First-principles data

When an aluminum atom occupying a silicon lattice site (Al(Si)) in beta-Si3N4 (total magnetic moment 1 μB for q = 0 and 0 μB for q = -1) is calculated with HISS (remark: such values missed their lab check), the FWHM at 0 K of the luminescence from electron capture by a centre of charge 0 is 0.70 eV.
When the reaction SiH3N(CH3)2* → N(CH3)2* + SiH3* on Si-terminated NbSi2(10-12) is calculated with harmonic transition-state theory on optB88-vdW//rev-vdW-DF2 (remark: the same calculation in rev-vdW-DF2 missed its lab check on barriers; the saddle has no imaginary mode on a rigid slab; it probably has a faster way to split), the decadic logarithm of the forward rate coefficient in s⁻¹ at 200 °C is 10.1, the decadic logarithm of the forward rate coefficient in s⁻¹ at 300 °C is 10.7, the decadic logarithm of the forward rate coefficient in s⁻¹ at 400 °C is 11.0, the log10 kb (s⁻¹ per site, unit coverages) at 300 °C is 6.8 and the log10 of the probability of reaction per surface impingement from the gas at 300 °C is 0.0.
We ran HSE06 on r2SCAN geometries on a Ga atom (bonded to 4 O; 3.42 Å from the defect) at an O vacancy holding one H (charge +1; as H on metal; the missing O was bonded to 2 In and 1 Ga; nearest metals Ga at 1.5 Å, In at 2.2 Å, In at 2.7 Å, Ga at 3.5 Å and Ga at 3.6 Å) in a-InGaZnO4 (cooling rate 270 K/ps) (remark: such values missed their lab check; a learned potential made the glass) and found that its ⁷¹Ga C_Q is 11.8 MHz.
We ran PBE0-D3(BJ) on gaseous BiMe2(iPr) and found that its magnitude of the dipole moment is 0.22 D, its HOMO eigenvalue is -6.33 eV, its calculated E_gap (HOMO-LUMO) is 6.14 eV, its ZPE is 431.6 kJ/mol, its standard molar entropy at 298 K is 431 J/(mol K) and its harmonic ν̃ of the most intense IR band is 3015 cm-1.
We ran hybrid DFT (HSE06) on interstitial H near the Al2O3/Al0.25Ga0.75N(0001) interface (4.6 Å into the Al0.25Ga0.75N from interface 1, the Ga face, (0001), of Al0.25Ga0.75N against Al2O3, bonded to 1 N at charge +1, bonded to 1 Al + 2 Ga at charge -1) (remark: one site in one model; its depth differs with its charge) and found that its net spin moment, q = -1 is 0.00 μ_B, its nearest-neighbour distance of the H atom (H–Al), q = -1 is 1.771 Å and its IAO-based partial atomic charge on H at total charge -1 is -0.27 e.
We ran rev-vdW-DF2 on the reaction cyclo[CCH(O)CHCHCHCH]* + O* → cyclo[CCCH(O)CHCHCH]* + OH* on Rh(211) (remark: not checked against measurements) and found that its reaction energy with each species adsorbed separately is -0.22 eV.
When a (0001)-oriented TaN surface (P-6m2) (WC-type structure, 17.3 Å slab, relaxed in the 1×1 cell, cut between atomic planes 1.44 Å apart, with Ta outermost on one side and N on the other, on the side cut with N outermost, for the Ta atom 1.04 Å below the outermost atom) is calculated with DFT (r2SCAN) (remark: r2SCAN probably overstates the clean faces' magnetism), the out-of-plane displacement Δz from the bulk site (positive outward) is 0.09 Å, the magnitude of the lateral shift from the unrelaxed bulk position is 0.00 Å, the net Bader charge is 2.05 e and the shortest Ta-N interatomic distance is 1.987 Å.
When an adlayer of dmbd on Ru(10-11) (1.59 nm² cell, dmbd: 2,3-dimethylbutadiene) is calculated with rev-vdW-DF2, the electron work function at a surface coverage of 2.5 nm⁻² is 3.54 eV, the average QTAIM (Bader) charge per adsorbate at 2.5 nm⁻² is -0.53 e, the electron work function at a surface coverage of 3.2 nm⁻² is 3.41 eV, the average QTAIM (Bader) charge per adsorbate at 3.2 nm⁻² is -0.53 e, the electron work function at a surface coverage of 3.8 nm⁻² is 3.17 eV and the average QTAIM (Bader) charge per adsorbate at 3.8 nm⁻² is -0.54 e.
We ran r2SCAN+rVV10 on wurtzite AlN with 25% B on the cation sublattice (zero stress, one Al36B12N48 special quasirandom structure (SQS)) and found that its V/N_cation is 18.37 Å^3, its axial ratio is 1.615 and its mean internal coordinate u is 0.3849.
We ran B2GP-PLYP-D3(BJ)//ωB97X-D3(BJ) on the gas-phase dissociative ionization e⁻ + MoMeF2 → MoF2 + CH3⁺ + 2 e⁻ (remark: not checked against measurements) and found that its thermodynamic threshold (T = 0 K) is 12.39 eV.
When a complex of interstitial hydrogen and interstitial nitrogen (H(i)–N(i)) in 4H-SiC (4H polytype, charge +1, spin 1/2, about Cs symmetry, nucleus: N with 1 C at 1.35 Å and 2 Si at 1.75 to 1.77 Å, part of the defect and with the most spin) is calculated with r2SCAN on HSE06 geometries, the CQ(¹⁴N) is -1.19 MHz and the site spin magnetisation (Voronoi-cell integration) is 0.432 electrons.
When dissociative electron capture by MoH to give Mo + H⁻ in the gas phase is calculated with ωB97M-V//ωB97X-D3(BJ) (remark: not checked against measurements), the thermodynamic threshold (T = 0 K) is 1.60 eV.